{"formula": "Al3Ti", "sg": "I4/mmm, tetragonal", "case": "unsupported (112) film with a thickness of 2.28 nm, made, D0_22, 10 atomic layers thick, T = 300 K, transport along [11-1]", "xc": "PBEsol on rescaled r²SCAN geometries", "remark": "not checked against measurements; functionals differ widely on its moments", "width-normalised ballistic conductance for a chemical potential shift of -0.2 eV [G₀/nm]": 12.8, "width-normalised ballistic conductance for a chemical potential shift of -0.1 eV [G₀/nm]": 11.3, "width-normalised ballistic conductance for a chemical potential shift of +0.1 eV [G₀/nm]": 10.4, "width-normalised ballistic conductance for a chemical potential shift of +0.2 eV [G₀/nm]": 9.29}
{"formula": "Re", "sg": "P63/mmc, hexagonal", "case": "unsupported (0001) film with a thickness of 2.9 nm, made, 13-layer slab at 300 K, current in the [1-100] direction", "xc": "r2SCAN", "remark": "not checked against measurements; a lower magnetic state may have been missed", "ballistic conductance per unit width G/W [G₀/nm]": 40.9, "G_ballistic/A [×10¹⁵ S/m²]": 1.09, "ballistic conductance per area normalized to the bulk value": 0.982, "conductivity relative to bulk at the same constant relaxation time": 0.950}
{"formula": "HfN", "sg": "Fm-3m, cubic", "case": "unsupported (100) film with a thickness of 1.8 nm, made, 8-layer slab at 300 K, current in the [011] direction", "xc": "PBEsol on rescaled r²SCAN geometries", "remark": "not checked against measurements", "ballistic conductance per unit width G/W [G₀/nm]": 23.1, "G_ballistic/A [×10¹⁵ S/m²]": 0.996, "ballistic conductance per area normalized to the bulk value": 0.852, "conductivity relative to bulk at the same constant relaxation time": 0.758}
{"formula": "PtAl2", "sg": "Fm-3m, cubic", "case": "unsupported (110) film with a thickness of 1.46 nm, made, 7-layer slab at 300 K, current in the [1-10] direction", "xc": "r2SCAN", "remark": "not checked against measurements", "width-normalised ballistic conductance for a chemical potential shift of -0.2 eV [G₀/nm]": 12.1, "width-normalised ballistic conductance for a chemical potential shift of -0.1 eV [G₀/nm]": 12.7, "width-normalised ballistic conductance for a chemical potential shift of +0.1 eV [G₀/nm]": 13.2, "width-normalised ballistic conductance for a chemical potential shift of +0.2 eV [G₀/nm]": 13.3}
{"formula": "PdSi", "sg": "Pnma, orthorhombic", "case": "unsupported (010) film with a thickness of 0.86 nm, made, 5-layer slab at 300 K, current in the [100] direction", "xc": "r2SCAN", "remark": "not checked against measurements", "width-normalised ballistic conductance for a chemical potential shift of -0.2 eV [G₀/nm]": 5.87, "width-normalised ballistic conductance for a chemical potential shift of -0.1 eV [G₀/nm]": 6.05, "width-normalised ballistic conductance for a chemical potential shift of +0.1 eV [G₀/nm]": 4.97, "width-normalised ballistic conductance for a chemical potential shift of +0.2 eV [G₀/nm]": 4.25}
{"formula": "NbP", "sg": "I41md, tetragonal", "case": "unsupported (112) film with a thickness of 1.09 nm, made, 10 atomic planes, asymmetric terminations, Nb-terminated upper surface with an ordered array of 3.4 N adatoms per nm², 300 K, current parallel to [1-10]", "xc": "PBEsol + non-self-consistent spin-orbit coupling on rescaled r²SCAN geometries", "remark": "not checked against measurements; functionals differ widely on its moments", "ballistic conductance per unit width G/W [G₀/nm]": 2.12, "G_ballistic/A [×10¹⁵ S/m²]": 0.152, "ballistic conductance per area normalized to the bulk value": 2.35, "conductivity relative to bulk at the same constant relaxation time": 0.760, "ballistic conductance normalised by that of the bare film for the same transport direction": 0.576}
{"formula": "HfSi2", "sg": "Cmcm, orthorhombic", "case": "unsupported (010) film with a thickness of 3.16 nm, made, 21 atomic planes, Si termination top and bottom, bulk-truncated d12(Si–Hf) = 2.10 Å, 300 K, I ∥ [100]", "xc": "PBEsol + non-self-consistent spin-orbit coupling on rescaled r²SCAN geometries", "remark": "not checked against measurements", "width-normalised ballistic conductance for a chemical potential shift of -0.2 eV [G₀/nm]": 15.1, "width-normalised ballistic conductance for a chemical potential shift of -0.1 eV [G₀/nm]": 14.5, "width-normalised ballistic conductance for a chemical potential shift of +0.1 eV [G₀/nm]": 14.0, "width-normalised ballistic conductance for a chemical potential shift of +0.2 eV [G₀/nm]": 16.1}
{"formula": "Mo3Si", "sg": "Pm-3n", "case": "free-standing 0.74 nm thick (111) film, 11 atomic layers, both faces Si-terminated, 300 K, current along [1-21]", "xc": "PBEsol on rescaled r²SCAN geometries", "remark": "not checked against measurements", "ballistic conductance per unit width G/W [G₀/nm]": 3.25, "G_ballistic/A [×10¹⁵ S/m²]": 0.342, "ballistic conductance per area normalized to the bulk value": 0.437, "conductivity relative to bulk at the same constant relaxation time": 0.112}
{"formula": "Pd2Al3", "sg": "P-3m1, trigonal", "case": "unsupported (11-20) film with a thickness of 0.84 nm, made, 4-layer slab at 300 K, current in the [1-100] direction", "xc": "r2SCAN", "remark": "not checked against measurements", "ballistic conductance per unit width G/W [G₀/nm]": 6.66, "G_ballistic/A [×10¹⁵ S/m²]": 0.611, "ballistic conductance per area normalized to the bulk value": 1.12, "conductivity relative to bulk at the same constant relaxation time": 0.738}
{"formula": "IrSi", "sg": "Pnma, orthorhombic", "case": "unsupported (001) film with a thickness of 1.88 nm, made, 24 atomic planes, Si termination top and bottom, bulk-truncated d12(Si–Ir) = 0.89 Å, 300 K, I ∥ [100]", "xc": "PBEsol on rescaled r²SCAN geometries", "remark": "not checked against measurements", "width-normalised ballistic conductance for a chemical potential shift of -0.2 eV [G₀/nm]": 4.30, "width-normalised ballistic conductance for a chemical potential shift of -0.1 eV [G₀/nm]": 4.61, "width-normalised ballistic conductance for a chemical potential shift of +0.1 eV [G₀/nm]": 3.29, "width-normalised ballistic conductance for a chemical potential shift of +0.2 eV [G₀/nm]": 3.34}
{"formula": "TaN", "sg": "Fm-3m", "case": "free-standing 0.64 nm thick (111) film, 5 atomic layers, both faces Ta-terminated, 300 K, current along [10-1]", "xc": "r2SCAN", "remark": "not checked against measurements", "width-normalised ballistic conductance for a chemical potential shift of -0.2 eV [G₀/nm]": 4.88, "width-normalised ballistic conductance for a chemical potential shift of -0.1 eV [G₀/nm]": 5.20, "width-normalised ballistic conductance for a chemical potential shift of +0.1 eV [G₀/nm]": 7.25, "width-normalised ballistic conductance for a chemical potential shift of +0.2 eV [G₀/nm]": 7.69}
{"formula": "CuAl2", "sg": "I4/mcm, tetragonal", "case": "unsupported (101) film with a thickness of 0.75 nm, made, 12-atomic-layer slab, both surfaces Al-terminated, unrelaxed spacing of 0.34 Å to the subsurface Cu layer, ordered N adlayer (4.3 atoms/nm²) on the top surface, T = 300 K, transport along [010]", "xc": "PBEsol on rescaled r²SCAN geometries", "remark": "not checked against measurements; partly reconstructed from the ideal cut", "ballistic conductance per unit width G/W [G₀/nm]": 4.28, "G_ballistic/A [×10¹⁵ S/m²]": 0.441, "ballistic conductance per area normalized to the bulk value": 0.462, "conductivity relative to bulk at the same constant relaxation time": 0.290, "ballistic conductance normalised by that of the bare film for the same transport direction": 0.641}
{"formula": "Rh", "sg": "Fm-3m, cubic", "case": "unsupported (110) film with a thickness of 2.96 nm, made, 22-layer slab at 300 K, current in the [1-10] direction", "xc": "PBEsol + non-self-consistent spin-orbit coupling on rescaled r²SCAN geometries", "remark": "not checked against measurements; functionals differ widely on its moments", "width-normalised ballistic conductance for a chemical potential shift of -0.2 eV [G₀/nm]": 61.0, "width-normalised ballistic conductance for a chemical potential shift of -0.1 eV [G₀/nm]": 61.3, "width-normalised ballistic conductance for a chemical potential shift of +0.1 eV [G₀/nm]": 62.9, "width-normalised ballistic conductance for a chemical potential shift of +0.2 eV [G₀/nm]": 65.7}
{"formula": "Ta2N", "sg": "P-3m1", "case": "free-standing 1.78 nm thick (10-10) film, 20 atomic layers, both faces Ta-terminated and cut 0.89 Å above the next Ta layer, 300 K, current along [1-210]", "xc": "RPBE on rescaled r²SCAN geometries", "remark": "not checked against measurements; functionals differ widely on its moments", "ballistic conductance per unit width G/W [G₀/nm]": 11.8, "G_ballistic/A [×10¹⁵ S/m²]": 0.512, "ballistic conductance per area normalized to the bulk value": 0.754, "conductivity relative to bulk at the same constant relaxation time": 0.409}
{"formula": "PtSi", "sg": "Pnma", "case": "free-standing 1.45 nm thick (010) film, 8 atomic layers, 300 K, current along [001]", "xc": "RPBE on rescaled r²SCAN geometries", "remark": "not checked against measurements", "width-normalised ballistic conductance for a chemical potential shift of -0.2 eV [G₀/nm]": 5.35, "width-normalised ballistic conductance for a chemical potential shift of -0.1 eV [G₀/nm]": 6.07, "width-normalised ballistic conductance for a chemical potential shift of +0.1 eV [G₀/nm]": 6.25, "width-normalised ballistic conductance for a chemical potential shift of +0.2 eV [G₀/nm]": 5.96}
{"formula": "Nb3Al", "sg": "Pm-3n, cubic", "case": "unsupported (111) film with a thickness of 1.09 nm, made, 15-atomic-layer slab, Al termination on both surfaces, 300 K, current ∥ [1-21]", "xc": "PBEsol on rescaled r²SCAN geometries", "remark": "not checked against measurements", "width-normalised ballistic conductance for a chemical potential shift of -0.2 eV [G₀/nm]": 3.95, "width-normalised ballistic conductance for a chemical potential shift of -0.1 eV [G₀/nm]": 3.69, "width-normalised ballistic conductance for a chemical potential shift of +0.1 eV [G₀/nm]": 2.64, "width-normalised ballistic conductance for a chemical potential shift of +0.2 eV [G₀/nm]": 2.56}
{"formula": "OsSi", "sg": "Pm-3m, cubic", "case": "unsupported (110) film with a thickness of 0.83 nm, made, 4-layer slab at 300 K, current in the [001] direction", "xc": "PBEsol on rescaled r²SCAN geometries", "remark": "not checked against measurements", "ballistic conductance per unit width G/W [G₀/nm]": 8.22, "G_ballistic/A [×10¹⁵ S/m²]": 0.767, "ballistic conductance per area normalized to the bulk value": 1.72, "conductivity relative to bulk at the same constant relaxation time": 1.01}
{"formula": "TaSi2", "sg": "P6222, hexagonal", "case": "unsupported (0001) film with a thickness of 0.22 nm, made, 1 monolayer, 300 K, transport along [10-10]", "xc": "PBEsol on rescaled r²SCAN geometries", "remark": "not checked against measurements; the relaxation wasn't fully converged", "ballistic conductance per unit width G/W [G₀/nm]": 6.27, "G_ballistic/A [×10¹⁵ S/m²]": 2.23, "ballistic conductance per area normalized to the bulk value": 6.21, "conductivity relative to bulk at the same constant relaxation time": 9.69, "percentage of ballistic conductance carried by majority-spin electrons [%]": 53}
{"formula": "TiSi2", "sg": "Fddd, orthorhombic", "case": "unsupported (111) film with a thickness of 1.24 nm, made, shortest axis a, longest axis c, slab of 20 atomic planes terminated by Si on both sides, cut 0.28 Å above the next Si plane, top face carrying an ordered F layer at 4.4 atoms nm⁻², at 300 K with current in the [1-10] direction", "xc": "r2SCAN", "remark": "not checked against measurements", "ballistic conductance per unit width G/W [G₀/nm]": 6.73, "G_ballistic/A [×10¹⁵ S/m²]": 0.420, "ballistic conductance per area normalized to the bulk value": 0.676, "conductivity relative to bulk at the same constant relaxation time": 0.296}
{"formula": "RuSi", "sg": "Pm-3m, cubic", "case": "unsupported (110) film with a thickness of 1.44 nm, made, 7-layer slab at 300 K, current in the [1-10] direction", "xc": "RPBE on rescaled r²SCAN geometries", "remark": "not checked against measurements", "ballistic conductance per unit width G/W [G₀/nm]": 8.83, "G_ballistic/A [×10¹⁵ S/m²]": 0.469, "ballistic conductance per area normalized to the bulk value": 1.06, "conductivity relative to bulk at the same constant relaxation time": 0.765}
{"formula": "TaAs", "sg": "I41md, tetragonal", "case": "unsupported (001) film with a thickness of 1.17 nm, made, 8-atomic-layer asymmetric slab, ordered N adsorption on the Ta-terminated top side at 8.4 × 10¹⁴ atoms/cm², 300 K, conduction along the low-conductance in-plane <100> axis", "xc": "PBEsol on rescaled r²SCAN geometries", "remark": "not checked against measurements", "width-normalised ballistic conductance for a chemical potential shift of -0.2 eV [G₀/nm]": 6.87, "width-normalised ballistic conductance for a chemical potential shift of -0.1 eV [G₀/nm]": 7.05, "width-normalised ballistic conductance for a chemical potential shift of +0.1 eV [G₀/nm]": 3.69, "width-normalised ballistic conductance for a chemical potential shift of +0.2 eV [G₀/nm]": 2.84}
{"formula": "Ta2Si", "sg": "I4/mcm, tetragonal", "case": "unsupported (100) film with a thickness of 0.41 nm, made, 4-atomic-layer slab, Si termination on both surfaces, 300 K, current ∥ [001]", "xc": "PBEsol on rescaled r²SCAN geometries", "remark": "not checked against measurements", "width-normalised ballistic conductance for a chemical potential shift of -0.2 eV [G₀/nm]": 4.96, "width-normalised ballistic conductance for a chemical potential shift of -0.1 eV [G₀/nm]": 4.87, "width-normalised ballistic conductance for a chemical potential shift of +0.1 eV [G₀/nm]": 4.03, "width-normalised ballistic conductance for a chemical potential shift of +0.2 eV [G₀/nm]": 4.20}
{"formula": "Al3Ir", "sg": "P63/mmc, hexagonal", "case": "unsupported (11-20) film with a thickness of 0.85 nm, made, 4-layer slab at 300 K, current in the [0001] direction", "xc": "RPBE on rescaled r²SCAN geometries", "remark": "not checked against measurements", "ballistic conductance per unit width G/W [G₀/nm]": 3.13, "G_ballistic/A [×10¹⁵ S/m²]": 0.281, "ballistic conductance per area normalized to the bulk value": 0.745, "conductivity relative to bulk at the same constant relaxation time": 0.535}
{"formula": "AuAl2", "sg": "Fm-3m, cubic", "case": "unsupported (110) film with a thickness of 0.64 nm, made, 3-layer slab at 300 K, current in the [1-10] direction", "xc": "PBEsol on rescaled r²SCAN geometries", "remark": "not checked against measurements", "ballistic conductance per unit width G/W [G₀/nm]": 6.00, "G_ballistic/A [×10¹⁵ S/m²]": 0.731, "ballistic conductance per area normalized to the bulk value": 1.02, "conductivity relative to bulk at the same constant relaxation time": 0.813}